Formula & Symmetry & System & Method & Remark & Result \\
\hline
gaseous Hf(OMe)3(SMe)⁺ & - & doublet, cation of: (methanethiolato)trimethoxohafnium & ωB97X-D3(BJ) & - & stockholder (Hirshfeld) charge on Hf 0.89 e; Hirshfeld charge on each methoxy ligand -0.12 e; Hirshfeld charge on the methanethiolato ligand 0.46 e; Hf Hirshfeld spin population 0.03; integrated Hirshfeld spin density on each methoxo ligand 0.01; Hirshfeld spin population on the methanethiolato ligand 0.95 \\
a-HfO2 with an OH site density of 6.7 sites/nm² & - & reaction O-H* + HfI4 → O-HfI3* + HI at a full inhibitor layer of butylphosphonic acid (bound by BuPO3H2 + OH* → PC4H10O3* + H2O; 3.3 per nm²), 1.19 nm² supercell & optB88-vdW//r²SCAN+rVV10 & not checked against measurements; one patch of a glass that a learned potential made & ΔE_rxn (separated reactants → separated products) -0.62 eV \\
Cu in place of one W atom in the top plane of the W(110) surface & - & - & rev-vdW-DF2 & this method missed its lab check on pure metals & ΔE_sub (Cu from Cu(s), W to W(s)) 0.37 eV; segregation energy ΔE_seg referenced to a like site 4.4 Å beneath the surface (negative values favour this site) -1.10 eV \\
zinc-blende SiGe & F-43m & Cu on Si's site, an ordered alloy, charge -2, spin 1/2, about Cs symmetry, nucleus: Ge with 1 Cu at 2.36 Å and 3 Si at 2.38 to 2.41 Å, with the most spin & HSE06 & - & spin density integrated over the atom's Voronoi cell 0.206 electrons; s contribution to the site's PAW-sphere spin magnetisation 0.029 electrons; p contribution to the site's PAW-sphere spin magnetisation 0.106 electrons \\
gas-phase ion-pair formation e⁻ + SnH3(NHtBu) → SnH2(NHtBu)⁺ + H⁻ + e⁻ & - & - & ωB97M-V//ωB97X-D3(BJ) & not checked against measurements & E_th (thermochemical, 0 K) 8.84 eV \\
rutile stannic oxide & - & nitrogen substituting for oxygen & r²SCAN with HSE06 band edges & a further charge may be stable; this method missed its lab check & highest stable charge state 0.00 e; lowest charge state that is stable -1 e \\
monoclinic B4C (boron carbide) & Cm & arsenic interstitial, under the most favourable growth conditions for the dopant, Δμ_As = -0.51 eV relative to the elemental phase & r²SCAN with HSE06 band edges & a lower state may be missing; the guest may have taken a host atom's site; not checked against measurements & ΔE_f(q = +2) with the Fermi energy at the VBM 6.71 eV; ΔE_f(q = +1) with the Fermi energy at the VBM 7.10 eV; formation energy with the Fermi level at midgap 9.00 eV \\
Si-O bond-breaking reaction between H2O and Si(CH3)3-OCH2CH3 in liquid water & - & 3 additional explicit water molecules, pure water, direct pathway without an adduct & DLPNO-CCSD(T)/CBS//B3LYP-D4 plus ωB97M-V/SMD solvation & this method missed its lab check; the change with temperature is unreliable & log10 of the per-bond transition state theory rate in s⁻¹ at 80 °C in pure H2O -12.2; log10 of the per-bond transition state theory rate in s⁻¹ at 160 °C in pure H2O -9.3 \\
a-SiO2 with an OH site density of 4.1 sites/nm² & - & reaction [C4H10O2Si]H* + Hf(NMe2)4 → [C4H10O2Si]Hf(NMe2)3* + HNMe2 (Hf(NMe2)4 = tetrakis(dimethylamido)hafnium) at a full inhibitor layer of butyltrihydroxysilane (bound by Si(nBu)(OH)3 + H* → SiC4H11O2* + H2O; 2.8 per nm²), less one molecule per cell,, A = 1.45 nm², P = 10 Pa & transition-state theory on optB88-vdW//r²SCAN+rVV10 & not checked against measurements; from a constrained structure, not a true saddle; one patch of a glass that a learned potential made; the slab has a lower form; with estimated vibrations & log10 of the net rate per site in s⁻¹ at 150 °C, for this reaction in the absence of competing ones 4.1; log10 of the net rate per site in s⁻¹ at 250 °C, for this reaction in the absence of competing ones 4.1; log10 of the net rate per site in s⁻¹ at 350 °C, for this reaction in the absence of competing ones 4.0 \\
hydroxylated wurtzite ZnO(0001) with a bridging OH density of 5.6 × 10¹⁴ cm⁻² & - & surface Zn atom (bonded to 3 O, and to N of the adsorbate; 0.7 Å below the adsorbate-free surface's top heavy atom) beside the adsorbed product of the step O-H* + Hf(NMe2)4 → O-Hf(NMe2)3* + HNMe2, surface coverage 0.92 nm⁻² & PBEsol ΔSCF on r²SCAN+rVV10 geometries & its lab check passed, but had no case like this; the slab has an unscreened polarization field; the slab's own field lowers the top's lines by roughly 0.2 eV against the substrate's; the product may have lower forms & Zn 2p3/2 binding energy shift relative to the substrate peak -0.08 eV \\
tetragonal RbCu4Se3 & P4/mmm & DFT-r2SCAN optimised crystal structure & HSE06 & - & ballistic-limit conductance per cross-sectional area, current crossing the (001) plane 0.0784 ×10¹⁵ S/m²; ballistic-limit conductance per cross-sectional area, current crossing the (100) plane 0.271 ×10¹⁵ S/m²; ballistic-limit conductance per cross-sectional area, current crossing the (110) plane 0.258 ×10¹⁵ S/m²; ballistic-limit conductance per cross-sectional area, current crossing the (101) plane 0.259 ×10¹⁵ S/m²; ballistic-limit conductance per cross-sectional area, current crossing the (111) plane 0.252 ×10¹⁵ S/m² \\
w-aluminum nitride & - & titanium substituting for aluminum, uncharged, 1 unpaired spin per defect, 1×10^20 defects per cm³, mean over directions & r²SCAN + T-matrix and Boltzmann transport & this method missed its lab check; leaves out scattering by the defect's spin or reorientation & lattice contribution to thermal conductivity at 300 K including boundary scattering with L_b = 20 nm 30.2 W/(m·K); lattice contribution to thermal conductivity at 300 K including boundary scattering with L_b = 100 nm 63.9 W/(m·K); lattice contribution to thermal conductivity at 300 K including boundary scattering with L_b = 1000 nm 104 W/(m·K) \\
gas-phase dissociative ionization e⁻ + NHtBu → (CH3)2CNH + CH3⁺ + 2 e⁻ & - & parent molecule: tert-butylaminyl radical & r²SCAN-D4//ωB97X-D3(BJ) & not checked against measurements & E_th (thermochemical, 0 K) 10.72 eV \\
clean Ge(001)-2×1 & - & reaction Sn (second layer) + Ge (top layer) → Sn (top layer) + Ge (second layer) (direct exchange between the top two layers; the two bonded atoms swap places directly, with no adatom or vacancy to help), 2.56 nm² cell & transition-state theory on r²SCAN+rVV10 & not checked against measurements; a bare dimer is flat rather than buckled in some state; a structure isn't fully relaxed; its electronic state is in doubt & decadic logarithm of the kinetic constant for passing over the barrier, k in s⁻¹, at 300 °C 1.4; decadic logarithm of the kinetic constant for passing over the barrier, k in s⁻¹, at 400 °C 3.2; decadic logarithm of the kinetic constant for passing over the barrier, k in s⁻¹, at 500 °C 4.5 \\
fourth transition state in the aqueous cleavage of the Si-O bond of SiF3-OSi(OH)3 (a cluster model of SiO2) by water (helped by NH4⁺) & - & 3 further explicit waters, etchant at 1 mol/L, associative path; at this point: Si-O breaks & ωB97M-V/SMD//B3LYP-D4 & - & Wiberg bond order between the central Si and the leaving O 0.24; IAO charge on the central Si atom 2.06 e; IAO charge on the leaving O -0.87 e \\
rutile TiO2 with 2 W_Ti + 1 V_Ti per 8 f.u. & - & most stable of the configurations tested, unstressed C2/m structure & r²SCAN+rVV10 & not checked against measurements; its symmetry isn't settled & effective CN of W atoms 5.2; maximum atomic displacement of W relative to its ideal position 0.17 Å; maximum atomic displacement of O relative to its ideal position 0.20 Å \\
aqueous cleavage of the Si-O bond of Si(CH=CH2)(OH)2-OSiH3 (a cluster model of a low-k film or a silane's monolayer) by F⁻ & - & with 3 extra explicit water molecules and 1 M etchant, via an associative route & r²SCAN-D4/SMD//B3LYP-D4 & this method missed its lab check & Gibbs free energy of activation ΔG‡ at 25 °C for the greatest climb from the reactants or any previously reached minimum 50.4 kJ mol⁻¹; log10 of the Eyring rate constant per bond (s⁻¹) at 25 °C and 1 M etchant 4.0 \\
bare Co(0001) slab & - & O atom (in CO; bonded to C) of the adsorbed product of the step Ru(dmbd)(CO)3 → Ru(dmbd)(CO)2* + CO* (dmbd = 2,3-dimethylbutadiene), surface coverage 1.19 nm⁻² & r²SCAN on r²SCAN+rVV10 geometries & the product may have lower forms & ground-state Bader charge of O -1.10 e; net Bader charge of the core-ionized oxygen atom, core-hole charge included -0.73 e; local spin magnetic moment on O in the ground state -0.11 μ_B; local spin magnetic moment on O in the core-hole state -0.04 μ_B; core-hole-induced increase in the adsorbate's Bader electron count (overestimates CT) 0.98 \\
reaction intermediate of CuCl + SiH4 → CuH(SiH3)Cl (oxidative addition, gas phase) & - & singlet spin state, old bonds retained alongside the new & PW6B95-D3(BJ)//ωB97X-D3(BJ) & not checked against measurements & enthalpy minus the summed enthalpies of the isolated reactants, all at 298 K -87.4 kJ mol⁻¹ \\
a-TiO2 with an OH site density of 4.1 sites/nm² & - & acetylacetone (enol) adsorbed, A = 1.46 nm², P = 10 Pa & transition-state theory on optB88-vdW//r²SCAN+rVV10 & not checked against measurements; one patch of a glass that a learned potential made & log10 of the fractional coverage of physisorbed or chemisorbed intact molecules in equilibrium with the gas at 250 °C, not counting reactions -3.5 \\
Ge–O bond cleavage in GeCl2(OH)-OGeH3 (a cluster model of GeO2) by HF together with H3O⁺ in aqueous solution & - & reactants plus 3 explicit H2O, preformed etchant complex conc. 1 M, associative mechanism & ωB97M-V/SMD//B3LYP-D4 & this method missed its lab check; in ωB97M-V/SMD it lies below a neighboring minimum, so is no barrier from that side & Gibbs free energy of the second transition state (H transfer) relative to the separated reactants at 25 °C 24.8 kJ mol⁻¹ \\
a-InGaZnO4 obtained at a quenching rate of 3 K ps⁻¹ & - & O atom (bonded to 1 In, 1 Ga and 1 Zn; 3.73 Å from the defect) at an O vacancy holding one H (charge -1; as H on metal; the missing O was bonded to 3 In; nearest metals In at 1.6 Å, In at 2.1 Å, In at 2.2 Å, Ga at 2.9 Å and Ga at 3.5 Å) & HSE06 on r²SCAN geometries & such values missed their lab check; a learned potential made the glass; metals trap two of the electrons, and in HSE06 such forms are almost never as stable as charge +1 & ¹⁷O NMR quadrupolar coupling parameter C_Q -4.50 MHz \\
gas-phase reaction HN(CH3)2 → CH3NCH2 + H2 & - & - & r²SCAN+rVV10//PBE0-D3(BJ) & the same calculation in ωB97M-V missed its lab check on main-group barriers & activation enthalpy at 298 K (one step) 399.2 kJ mol⁻¹ \\
free-standing 1T-HfSe2 monolayer with Mo at the Hf site & - & - & r²SCAN+rVV10 + spin-orbit coupling & depends on the cell's size; such values missed their lab check & transition level ε(2+/0) measured from the VBM -0.69 eV; transition level ε(2+/0) measured down from the CBM 1.47 eV; (+2/0) charge transition level relative to the vacuum level -6.40 eV \\